aluminium vanadate (#113), at 8 GPa; PBEsol; change in volume -4.343 %
MnPSe3 (R-3), at 4 GPa; rev-vdW-DF2; change in volume -10.06 %
N11Si6Y3 (#100), at 9 GPa; r²SCAN; change in volume -5.453 %
ordered Ga0.6Al0.4Sb (#160), at 3 GPa; PBE; change in volume -5.490 %
As2Ge2Te5 (#164), at 1.5 GPa; rev-vdW-DF2; change in volume -3.056 %
CHfN5Nb5 (#156), at 8 GPa; r²SCAN; change in volume -2.748 %
ordered SnS0.5Te0.5 (#123), at 0.5 GPa; PBE; change in volume -1.067 %
ordered Ta0.5Nb0.5C (#174), at 2 GPa; PBE; change in volume -0.792 %
PTO (#140), at 12 GPa; PBE; change in volume -5.927 %
Ga8Se7S (P3m1), at 1.5 GPa; PBE+D3(BJ); change in volume -4.212 %
LaZn2 (#191), at 2 GPa; PBEsol; change in volume -3.238 %
PbReS2Se2 (P3m1), at 1.5 GPa; rev-vdW-DF2; change in volume -4.226 %